First-principles data

With r2SCAN, we obtain for IrIn3 [Pnma] (at 300 K) a 50% thermal conductivity accumulation frequency at 100 nm grain size of 44 cm-1 and a 90% thermal conductivity accumulation frequency at 100 nm grain size of 107 cm-1.
Calculations on negative charge carriers (e⁻) in Be1 S2 Zn1 [Pmn21] with HSE06 + spin-orbit coupling yield a Seebeck coefficient at 900 K and a carrier concentration of 1e+18 cm⁻³ of -589 μV K⁻¹, a Seebeck coefficient at 900 K and a carrier concentration of 1e+19 cm⁻³ of -394 μV K⁻¹, a Seebeck coefficient at 900 K and a carrier concentration of 1e+20 cm⁻³ of -215 μV K⁻¹ and a Seebeck coefficient at 900 K and a carrier concentration of 1e+21 cm⁻³ of -82 μV K⁻¹.
Calculations on negative charge carriers (e⁻) in Fe2P-type BaI2 with HSE06 + spin-orbit coupling yield a Seebeck coefficient at room temperature and a carrier concentration of 1e+18 cm⁻³ of -409 μV K⁻¹, a Seebeck coefficient at room temperature and a carrier concentration of 1e+19 cm⁻³ of -218 μV K⁻¹ and a Seebeck coefficient at room temperature and a carrier concentration of 1e+20 cm⁻³ of -71 μV K⁻¹.
With r²SCAN + spin-orbit coupling, we obtain for holes in Y3BiO3 [C2/m] (remark: The undoped crystal's own electrons and holes change the coefficient by 10 μV/K or more up to 10¹⁹ per cm³ at 600 K and up to 10¹⁹ at 900 K, and the second set's often at heavier doping and lower temperature too. Those values hang on the gap, and on giving electrons and holes the same relaxation time. r2SCAN usually makes a gap too narrow. HSE06 gives these bands a gap of 0.70 eV) a Seebeck coefficient at 600 K and a carrier concentration of 1e+18 cm⁻³ of 393 μV K⁻¹, a Seebeck coefficient at 600 K and a carrier concentration of 1e+19 cm⁻³ of 389 μV K⁻¹, a Seebeck coefficient at 600 K and a carrier concentration of 1e+20 cm⁻³ of 215 μV K⁻¹ and a Seebeck coefficient at 600 K and a carrier concentration of 1e+21 cm⁻³ of 58 μV K⁻¹.